Computed values

At the RPBE//r2SCAN+rVV10 level, the reaction SiH3CH3(g) → SiH2CH3* + H* (dissociative adsorption) at the two atoms of one dimer (bare Ge and bare Ge) on adsorbate-free Si0.5Ge0.5(001)-(2×1) with its in-plane lattice constrained to that of Si (−2.0%) (2.36 nm² surface cell) (remark: r2SCAN+rVV10 missed its lab check on barriers; one random arrangement of the alloy) shows an activation barrier (from the adsorbed state) of 0.60 eV, a transition-state energy (relative to the separated reactants) of 0.77 eV, a reverse barrier of 1.54 eV and an overall barrier (largest rise from any state to a later one) of 0.77 eV.
At the RPBE//rev-vdW-DF2 level, CH3CH2CH2CH2* ⟶ CH3CH2CH2CH* + H* at the Al-terminated (110) facet of γ-phase TiAl shows an activation barrier from the adsorbed reactant of 1.24 eV.
At the r²SCAN level, TiN [#225] (under uniaxial tension along [110], all other stress components relaxed) shows a volume change (at 1% tensile strain) of 0.5 %, a volume change (at 2.5% tensile strain) of 1.4 %, a volume change (at 5% tensile strain) of 2.7 %, a volume change (at 7.5% tensile strain) of 4.1 %, a volume change (at 10% tensile strain) of 5.4 % and a volume change (at 12.5% tensile strain) of 6.8 %.
At the ωB97M-V/SMD//B3LYP-D4 level, the aqueous cleavage of the Ge-Si bond of Ge(GeH3)2(OH)-SiH3 (a cluster model of SiGe) by F⁻ (3 further explicit waters, etchant at 1 mol/L, direct path with no adduct) (remark: this method missed its lab check; no saddle was found, so a constrained structure stands in for it) shows an electronic energy of the first transition state relative to the separated reactants (Ge-F forms and Ge-Si breaks) of 69.8 kJ/mol.
According to ωB97M-V//ωB97X-D3(BJ), the gas-phase dissociative ionization e⁻ + GeCl3(NHtBu) → GeCl2(NHtBu)⁺ + Cl + 2 e⁻ (remark: not checked against measurements) has a thermochemical threshold energy at 0 K of 11.15 eV.
At the LAK on r2SCAN geometries level, an In atom (neighbours O at 2.14, 2.16, 2.18 and 2.22 Å; nearest metal Zn at 2.96 Å; 2.17 Å from the defect) at an O vacancy (charge +1; the missing O was bonded to 4 In; nearest metals In at 2.1 Å, In at 2.2 Å, In at 2.5 Å, In at 2.6 Å and In at 3.6 Å) in amorphous multicomponent oxide with In, Ga and Zn cations in a mole ratio of 3:1:1 (remark: a learned potential made the glass; the structure isn't a minimum in HSE06; this form is never the stable one in HSE06) shows a net s spin on the atom (in its PAW sphere) of 0.052 electrons, a net p spin on the atom (in its PAW sphere) of 0.039 electrons and a net d spin on the atom (in its PAW sphere) of 0.007 electrons.
According to r2SCAN+rVV10, the band of the Si-O stretch of OH bonded to Si (mixed with the motion of the slab's own bonds; bend of OH bonded to Si; 2 modes per cell) at the reacting site after the step O-H* + SiH2I2 → O-SiH2I* + HI on (101) surface of α-cristobalite SiO2 with 4.9 Q³ silanols/nm² (cell area 1.6 nm²) (remark: such values missed their lab check in r2SCAN+rVV10; the product may have lower forms) has a harmonic wavenumber of the band's lowest mode of 942 cm-1, a harmonic wavenumber of the band's highest mode of 962 cm-1, a harmonic wavenumber (as seen by a field normal to the surface) of 947 cm-1 and a harmonic wavenumber (as seen by a field parallel to the surface) of 952 cm-1.
At the optB88-vdW//rev-vdW-DF2 level, CH_ads → C_ads + H_ads on Mo(110) (O precoverage = 10.7 nm⁻²) (surface cell area 1.12 nm²) (remark: the same calculation in rev-vdW-DF2 missed its lab check on clean surfaces' barriers; the layer rearranges into a lower form than its reference; the layer has a lower arrangement that the search missed; the layer rearranges into a higher form than its reference, and a lower one may exist) shows a reverse activation barrier from the separately adsorbed products of 1.08 eV.
At the harmonic transition-state theory on r2SCAN+rVV10//rev-vdW-DF2 level, CCHCCHC(a) → CCHC(a) + CHC(a) on oxygen-precovered ruthenium (0001) at 9.8 O nm⁻² (surface cell area 1.02 nm²) (remark: the same calculation in rev-vdW-DF2 missed its lab check on clean surfaces' barriers; the layer rearranges into a higher form than its reference, and a lower one may exist; no saddle was found on the path) shows a log10 of the forward rate constant in s⁻¹ (200 °C) of -4.1, a log10 of the forward rate constant in s⁻¹ (300 °C) of -1.0, a log10 of the forward rate constant in s⁻¹ (400 °C) of 1.3 and a log10 of the backward rate constant in s⁻¹ (300 °C, per site at unit coverages) of 3.0.
At the r2SCAN-D4//ωB97X-D3(BJ) level, the gas-phase ion-pair formation e⁻ + IrCp(CO)(OH2) → Ir(CO)(OH2)⁺ + Cp⁻ + e⁻ (remark: not checked against measurements) shows a thermochemical threshold energy at 0 K of 8.87 eV.
At the ωB97M-V//ωB97X-D3(BJ) level, the encounter complex in the gas-phase protolytic reaction of Nb(CH3)3Cl2 with HCl yielding Nb(CH3)2Cl3 and CH4 (multiplicity = 1) (remark: not checked against measurements) shows an enthalpy at 298 K relative to the separated reactants of -11.9 kJ/mol.
According to r²SCAN, an O atom (bonded to 1 In and 2 Ga at 1.85 to 2.14 Å) in amorphous multicomponent oxide with In, Ga and Zn cations in a mole ratio of 1:2:1 (melt-quench model no. 1, without defects) (remark: such values missed their lab check; a learned potential made the glass) has a quadrupole coupling C_Q of ¹⁷O of 6.15 MHz and a field-gradient asymmetry η of 0.36.
According to r2SCAN+rVV10, KTaO3 with the perovskite structure (epitaxial (001) film, -3% in-plane biaxial strain, P4mm symmetry, axes a_pc ≤ b_pc) (remark: this method missed its lab check; functionals give different space groups; r2SCAN+rVV10 missed a lab check of how strain shifts anatase's soft mode; the soft mode is very sensitive to the pseudopotentials) has a soft-mode frequency along a of 181 cm-1, a soft-mode frequency along b of 181 cm-1, a soft-mode frequency along c of 278 cm-1, a soft-mode share of the ionic permittivity along a of 0.39, a soft-mode share of the ionic permittivity along b of 0.39 and a soft-mode share of the ionic permittivity along c of 0.81.
At the RPBE//rev-vdW-DF2 level, the reaction IrCp(CO)* → Ir(CO)* + (Cp)* on Al/Ir-terminated IrAl(110) (remark: this method puts whole depositions too far uphill) shows a reaction energy (each species adsorbed separately) of 0.67 eV.
According to r2SCAN+rVV10, single Ti atom on free-standing ML h-BN with an N-rich 5-7 tilt grain boundary (N-N bonds, misorientation 21.8°) (remark: not checked against measurements; a lower path may be missing; the highest hop lies on one face, not in the crossing) has a barrier to pass through the sheet from its deepest site of 3.18 eV.
At the ωB97M-V/SMD//B3LYP-D4 level, the aqueous cleavage of the Si-H bond of Si(SiH3)(PH2)(OH)-H (a cluster model of silicon with phosphorus) by HF (3 additional explicit H₂O, etchant at 1 mol L⁻¹, associative reaction path) (remark: this method missed its lab check) shows a Gibbs energy of the reactant complex relative to the separated reactants (25 °C) of 25.4 kJ/mol, a Gibbs energy of the intermediate relative to the separated reactants (adduct, 25 °C) of 55.3 kJ/mol, a Gibbs energy of the second transition state relative to the separated reactants (Si-H breaks and H transfer, 25 °C) of 67.0 kJ/mol and a Gibbs energy of the product complex relative to the separated reactants (25 °C) of -77.1 kJ/mol.
According to a collision-limit estimate on r2SCAN-D4//PBE0-D3(BJ) with Lindemann falloff, the gas-phase reaction cyclo[CH2CH2CH2CHCH] → cyclo[CH2CHCH2CHCH] + H (remark: not checked against measurements) has a log10 of an upper bound on the rate constant in s⁻¹ (300 °C, in 100 Pa of N2) of -17.6.
According to r2SCAN ΔSCF on r2SCAN+rVV10 geometries, an N atom (in C11H24N3Zr; bonded to 2 C and Zr) of reacted ZrCp(NMe2)3 (turned into C11H24N3Zr (with H from the slab, on Ga and O)) on amorphous InGaZnO4 with 6.9 OH groups/nm² (surface coverage 0.86 nm⁻²) (remark: its lab check passed, but had no case like this; one small patch, and a learned potential made the glass; the surface is metastable, as it has a lower form; other products may be lower) has a core-level N 1s binding energy (from the vacuum level of the adsorbate-free surface, calibrated to one measured line) of 403.38 eV.
At the r2SCAN+rVV10 level, polar orthorhombic (Pca21) HfO2 with N on 6.25% of the anion sites and compensating vacancies on 3.12% of the O sites (stress-free, Hf32O58N4 cell) shows a mean Born effective charge of Hf of 5.16 e, a mean Born effective charge of O of -2.63 e and a mean Born effective charge of N of -3.16 e.
At the r2SCAN+rVV10 level, a free-standing (001) film of 6 cation layers cut from brookite (Pbca) TiO2 (indexed on a 9.2 × 5.4 × 5.1 Å cell, with 1 × (O replaced by 2 F) on each face per 50 Å² cell) (remark: not checked against measurements; the k-mesh can miss a band edge) shows an electron affinity (from the bulk band edge, mean of both faces) of 5.06 eV.
At the r²SCAN level, C bound to a monovacancy in W [#229] (remark: not checked against measurements) shows a log10 of the vacancies per host atom needed to trap half of the C (100 °C) of -28.9, a log10 of the vacancies per host atom needed to trap half of the C (400 °C) of -16.2 and a log10 of the vacancies per host atom needed to trap half of the C (800 °C) of -10.3.
According to r²SCAN, Th impurity at the Sigma 11 (113) symmetric tilt boundary about [1-10] in fcc Ir (on the most open Ir site of the GB, 1 solute/0.86 nm²) (remark: this method missed its lab check) has a segregation energy from a substitutional site in bulk Ir (negative if bound) of -1.18 eV.
At the LAK with a full core hole on r2SCAN geometries level, an O atom (neighbours Ga at 1.87 Å (which has 3 O), Ga at 1.87 Å (4 O), Ga at 1.94 Å (5 O); 2.42 Å from the defect) at an O vacancy (charge 0; the missing O was bonded to 3 Ga; nearest metals Ga at 1.3 Å, Ga at 1.7 Å, Ga at 3.0 Å, Ga at 3.2 Å and Ga at 3.3 Å) in amorphous Ga2O3 (1 eV line broadening, absolute energy scale set by the measured peak of ZnO) (remark: such values missed their lab check; a learned potential made the glass; includes a lasting rearrangement of the glass) shows an onset of the O K-edge absorption (where the cross-section reaches 0.25 Mb) of 532.76 eV, a centroid of the O K-edge absorption (over 528 to 548 eV) of 538.84 eV, a peak energy of the O K-edge absorption (1st of 4 peaks) of 535.1 eV, a peak energy of the O K-edge absorption (2nd of 4 peaks) of 537.0 eV, a peak energy of the O K-edge absorption (3rd of 4 peaks) of 539.4 eV and a peak energy of the O K-edge absorption (4th of 4 peaks) of 544.1 eV.
At the PBE0-D3(BJ)//ωB97X-D3(BJ) level, dissociative electron capture by gaseous ZrCl2Br to give ZrCl2⁻ and atomic bromine (remark: not checked against measurements) shows a thermochemical threshold energy at 0 K of 3.29 eV.